According to r2SCAN, Al$_4$IrPtSc$_2$ (Amm2, no. 38) has a field gradient Vzz (Ir) of -5.73 ×10²¹ V/m², a field gradient's asymmetry (Ir) of 0.83, a quadrupole coupling size (Ir) of 113 MHz, a highest NQR line (Ir) of 62.8 MHz, a field gradient Vzz (Pt) of 11.7 ×10²¹ V/m² and a field gradient's asymmetry (Pt) of 0.53.
At the r2SCAN level, L12 Pt$_3$Tm shows a field gradient Vzz (Pt) of -9.06 ×10²¹ V/m² and a field gradient's asymmetry (Pt) of 0.00.
At the r2SCAN level, Au$_2$YZn$_2$ (I4/mmm, no. 139) shows a field gradient Vzz (Au) of -21.6 ×10²¹ V/m², a field gradient's asymmetry (Au) of 0.00, a quadrupole coupling size (Au) of 286 MHz and a highest NQR line (Au) of 143 MHz.
According to r2SCAN, AuSn2 (R-3m) has a field gradient Vzz (Au) of -8.63 ×10²¹ V/m², a field gradient's asymmetry (Au) of 0.00, a quadrupole coupling size (Au) of 114 MHz and a highest NQR line (Au) of 57.0 MHz.
According to r2SCAN, IrMn$_8$Mo$_3$ (P3m1, no. 156) has a field gradient Vzz (Ir) of -3.24 ×10²¹ V/m², a field gradient's asymmetry (Ir) of 0.97, a quadrupole coupling size (Ir) of 63.9 MHz and a highest NQR line (Ir) of 36.6 MHz.
At the r2SCAN level, Ca$_2$Ga$_4$IrPd$_3$ (P$\bar{4}$m2, no. 115) shows a field gradient Vzz (Ir) of 14.4 ×10²¹ V/m² and a field gradient's asymmetry (Ir) of 0.00.
According to r2SCAN, IrCu4Zn (Cmmm) has a field gradient Vzz (Ir) of -9.30 ×10²¹ V/m², a field gradient's asymmetry (Ir) of 0.21, a quadrupole coupling size (Ir) of 184 MHz and a highest NQR line (Ir) of 92.5 MHz.
At the r2SCAN level, AuCu$_6$Pd$_{12}$ (R$\bar{3}$, no. 148) shows a field gradient Vzz (Au) of -1.61 ×10²¹ V/m² and a field gradient's asymmetry (Au) of 0.00.
According to r2SCAN, IrNi$_2$V (I$\bar{4}$m2, no. 119) has a field gradient Vzz (Ir) of 0.30 ×10²¹ V/m², a field gradient's asymmetry (Ir) of 0.00, a quadrupole coupling size (Ir) of 5.86 MHz and a highest NQR line (Ir) of 2.93 MHz.
At the r2SCAN level, GaPd$_2$Sr$_8$ (Cm, no. 8) shows a field gradient Vzz (Pd) of -7.53 ×10²¹ V/m², a field gradient's asymmetry (Pd) of 0.56, a quadrupole coupling size (Pd) of 120 MHz, a highest NQR line (Pd) of 34.2 MHz, a field gradient Vzz (Ga) of 5.67 ×10²¹ V/m² and a field gradient's asymmetry (Ga) of 0.33.
At the r2SCAN level, La$_4$Ni (I4/m, no. 87) shows a field gradient Vzz (La) of 5.72 ×10²¹ V/m², a field gradient's asymmetry (La) of 0.38, a quadrupole coupling size (La) of 28.5 MHz, a highest NQR line (La) of 6.02 MHz, a field gradient Vzz (Ni) of 1.17 ×10²¹ V/m² and a quadrupole coupling size (Ni) of 4.58 MHz.
According to r2SCAN, Sc2Ni2Pt (P4/mbm) has a field gradient Vzz (Pt) of 25.4 ×10²¹ V/m² and a field gradient's asymmetry (Pt) of 0.00.
At the r2SCAN level, AuNi$_2$Y$_2$ (Cmmm, no. 65) shows a field gradient Vzz (Au) of -30.6 ×10²¹ V/m², a field gradient's asymmetry (Au) of 0.19, a quadrupole coupling size (Au) of 405 MHz and a highest NQR line (Au) of 203 MHz.
According to r2SCAN, AuPd$_3$Sb (C2/c, no. 15) has a field gradient Vzz (Au) of 4.37 ×10²¹ V/m², a field gradient's asymmetry (Au) of 0.20, a quadrupole coupling size (Au) of 57.8 MHz and a highest NQR line (Au) of 29.1 MHz.
According to r2SCAN, C$_4$PtTi$_6$ (Cmcm, no. 63) has a field gradient Vzz (Pt) of -28.0 ×10²¹ V/m² and a field gradient's asymmetry (Pt) of 0.63.
According to r2SCAN, CuNiPt (I4mm, no. 107) has a field gradient Vzz (Pt) of 6.93 ×10²¹ V/m² and a field gradient's asymmetry (Pt) of 0.00.